Simulation summary

According to WC, tetragonal Ba<sub>2</sub>CaCu<sub>2</sub>ZnO<sub>6</sub> [P4/mmm] has a mean atomic volume of 15.3 Å^3/atom.

At the r2SCAN meta-GGA level, a V<sub>Sc</sub><sup>×</sup> center in orthorhombic ScGaAlN<sub>3</sub> [Cmc2<sub>1</sub>] (24 atoms per supercell) shows a net μ<sub>spin</sub> per cell of 3 μ_B and a max. atomic spin moment m<sub>s</sub> of 0.917 μ_B.